Simulation summary

r2SCAN run on Sn3Zr5 (space group P63/mcm, #193), structure optimized with r2SCAN finished: mean Fermi velocity = 3.58 ×10⁵ m/s
PBEsol run on InNi2Ti (space group Fm-3m, #225), structure optimized with r2SCAN (remark: the lattice has imaginary phonons at 295 K in one or more functionals) finished: mean Fermi velocity = 3.02 ×10⁵ m/s
PBEsol run on LaCuSb2 (space group P4/nmm), r2SCAN structure (remark: without dispersion, so weakly bound layers or chains may lie too far apart) finished: mean Fermi velocity = 9.17 ×10⁵ m/s
LAK run on Sn3Sr5 (space group I4/mcm, #140), structure optimized with r2SCAN (remark: the structure isn't fully relaxed; its Fermi surface is small, so slight doping could change this greatly) finished: mean Fermi velocity = 2.18 ×10⁵ m/s